Simulation summary

r²SCAN with semicore states gives an O atom (bonded to 2 In and 1 Ga at 1.83 to 2.10 Å) in amorphous InGaZnO4 (a-InGaZnO4) (quenched structure 6, no defects) (remark: such values missed their lab check; a learned potential made the glass) a C_Q(¹⁷O) of 3.96 MHz.